At the r2SCAN level, Au4In3Sb3 (P3m1) shows a N(E) within ~0.4 eV of EF of 0.338 states/eV per atom.
According to r2SCAN, Ga₈P₇As (Cm) has a lattice constant a of 16.88 Å, a b of 3.874 Å and a cell parameter along the c axis of 12.85 Å.